Calculated properties

Within PBE0-D3(BJ)//ωB97X-D3(BJ), the gas-phase dissociative ionization e⁻ + acnac → CH3NCCHC(O)CH3⁺ + CH3 + 2 e⁻ (parent molecule: the neutral radical of the 4-methylamino-3-penten-2-onato ligand) (remark: not checked against measurements) is found to have a thermochemical reaction threshold ΔE(0 K) of 9.72 eV. the process ZrCl2(NH2)2(g) + e⁻ → ZrCl(NH2)2(g) + Cl⁺(g) + 2e⁻ was studied in ωB97M-V//ωB97X-D3(BJ) (remark: not checked against measurements), where its thermochemical reaction threshold ΔE(0 K) equals 18.08 eV. Within ωB97M-V//ωB97X-D3(BJ), the gas-phase dissociative electron attachment e⁻ + SiMeEt → SiEt + CH3⁻ (remark: not checked against measurements) is found to have a thermochemical reaction threshold ΔE(0 K) of 3.18 eV. the process PdCl2(g) + e⁻ → PdCl(g) + Cl⁺(g) + 2e⁻ was studied in CCSD(T)//ωB97X-D3(BJ) (remark: not checked against measurements), where its thermochemical reaction threshold ΔE(0 K) equals 15.09 eV.